LDA run on parallel bilayer GaSe sliding from the AbbA BccB to the AbbA CaaC configuration, 2 GPa out-of-plane compression, bottom-to-top site notation, anions capitalized (remark: the same calculation in r2SCAN+rVV10 missed its lab check) finished: width of a shear domain wall in the Frenkel–Kontorova model = 2.78 nm
rev-vdW-DF2 run on parallel bilayer GaS sliding from the AbbA BccB to the AbbA CaaC configuration, 1 GPa out-of-plane compression, bottom-to-top site notation, anions capitalized (remark: the same calculation in r2SCAN+rVV10 missed its lab check) finished: width of a shear domain wall in the Frenkel–Kontorova model = 3.43 nm
r2SCAN+rVV10 run on a parallel bilayer of MoSi2N4 sliding from AbBcBbA BcCaCcB to AbBcBbA CaAbAaC stacking, under a vertical pressure of 1 GPa, sites lettered from the bottom, anions in capitals (remark: this method missed its lab check) finished: width of a shear domain wall in the Frenkel–Kontorova model = 6.36 nm
rev-vdW-DF2 run on GaSe-type In2SSe homobilayer with Se-terminated inner faces, S-terminated outer faces and In pairs mid-layer, sliding from the AbbA BccB to the AbbA CaaC stacking, stacking listed bottom to top, anions in uppercase (remark: the same calculation in r2SCAN+rVV10 missed its lab check; sensitive to the choice of valence shells) finished: width of a shear domain wall in the Frenkel–Kontorova model = 3.54 nm